formula & symmetry & functional & shear modulus [GPa] & tensile modulus [GPa] \\
\hline
LuCu6In6 & Immm & r²SCAN & 51 & 131 \\
Ba3 O8 Ti3 & C2/m & r²SCAN & 89 & 222 \\
Al1 Er1 Fe2 & Pmma & r²SCAN & 57 & 142 \\
NaCl-type ScSe & - & PBEsol & 44 & 114 \\
As1 N1 V3 & Cmcm & PBEsol & 82 & 218 \\
La3 N1 Zn1 & Pnma & r2SCAN+rVV10 & 28 & 73 \\
Mg1 Mn2 Sb2 & P-3m1 & r²SCAN & 20 & 54 \\
Cu1 Rh4 Sc3 & R-3m & r²SCAN & 53 & 142 \\
Ti6IrGa & Pm-3 & LDA & 31 & 86 \\
Fe3Co5 & Cmmm & r²SCAN & 109 & 276 \\
Ag1 In2 P1 S2 & I-4m2 & r2SCAN+rVV10 & 18 & 50 \\
Ir5 La7 & C2/m & r²SCAN & 21 & 58 \\
O1 V8 & P4$_{2}$/mnm & r2SCAN+rVV10 & 74 & 198 \\
Ge1 Sc4 Te3 & Pm-3m & r²SCAN & 43 & 108 \\
Hf3 Si3 Zn1 & C2/m & r²SCAN & 92 & 229 \\
Au1 Ni1 Sb2 & P-3m1 & r²SCAN & 28 & 77 \\
Ca4 N4 Re1 & P-1 & PBEsol & 51 & 130 \\
As2 Na2 O1 Ti2 & I4/mmm & r²SCAN & 41 & 102 \\
CaRuO3 & Pnma & r²SCAN & 83 & 218 \\
Hf2GaN & P63/mmc & r²SCAN & 112 & 276 \\
Pd1 Sb3 Zr2 & P-4m2 & r²SCAN & 39 & 104 \\
Ba1 Be1 F1 O4 P1 & Cc & r²SCAN & 42 & 106 \\
BaCo(PO4)F & P212121 & r2SCAN+U+rVV10 & 38 & 99 \\
Ag1 Nb2 Te4 & C2/m & r2SCAN+rVV10 & 20 & 54 \\
B1 Nb2 Sn1 & P6$_{3}$/mmc & r2SCAN+rVV10 & 84 & 215 \\
Au8 Ge1 S6 & Pna2$_{1}$ & r²SCAN & 9 & 25 \\
Ir1 Mn5 & Cmmm & r²SCAN & 78 & 188 \\
Ga4 O7 Sn1 & Pmn2$_{1}$ & r²SCAN & 26 & 64 \\
Be1 Cu2 Ge1 S4 & I-42m & r²SCAN & 44 & 113 \\
As1 Hf9 W4 & P6$_{3}$/mmc & r²SCAN & 72 & 187 \\
SrTaN2 & R-3m & r²SCAN & 139 & 338 \\
C5 Ti4 W1 & C2/m & r²SCAN & 218 & 523 \\